ZrV2WC2 (space group Pmma) by r²SCAN => lattice parameter a 4.512 Å, b lattice parameter 4.488 Å, cell parameter along the c axis 7.304 Å, calculated density 9.005 g/cm³, average nearest-neighbor distance ⟨d_NN⟩ 2.066 Å, mean bond length at the C site for 6-fold coordination 2.200 Å
ordered Sn0.1Si0.9 (space group I-4) by LDA => computed max. energy gap near E_F 0.496 eV, computed energy gap between occupied and unoccupied states 0.496 eV
Au4Ag4GaSn (space group C2) by HSE => computed bandgap energy 0.00 eV
Y2Pd2Ga (space group P4/mbm), (101) surface, 11.5 Å film by GGA-PBEsol => N(E) within ~0.2 eV of E_F 0.629 states/eV per atom
In2Ga2SSe3 (space group P1) by GW (G0W0@r²SCAN) => computed max. energy gap near E_F 1.642 eV, computed energy gap between occupied and unoccupied states 1.642 eV
CaTiN2 (space group Pmmn), silicon on the nitrogen site (6-fold site), 1 in every 16 substituted by LDA (remark: doubtful) => net spin magnetic moment per cell 0.184 μB, largest single-site spin moment (m_max) 0.034 μB
LaY2InO (space group P4/mmm), neutral interstitial oxygen, 30 atoms per supercell by HSE => N(E) within ~0.4 eV of E_F 0.490 states/eV per atom
scandium(III) selenide(0 1 0) (space group P21/m), 7.6 Å thick by r²SCAN+D3(BJ)-ATM => surface energy 0.82 J m-2
CsYCdBr6(11-20) (space group P312), 3.6 Å thick by GGA-PBEsol => surface energy 0.14 J m-2
Cd3Zn3S2Se4 (space group P3m1), neutral vacant sulfur site (next to 4 Cd), 48-atom supercell, referenced to the pure elements by PET-OMat-S+D3(BJ) (machine-learned potential) => E_form 2.63 eV
NbPtCu4 (space group F-43m), Zn substituting for Cu, 1 in 16 by mBEEF (remark: doubtful: it includes the strain energy of another functional's geometry) => substitution energy E_sub -0.19 eV
CaP4 (space group P21/c), neutral P vacancy (3-fold site), 30-atom cell, Ca-rich by PET-OMat-S (machine-learned potential) => E_form 0.95 eV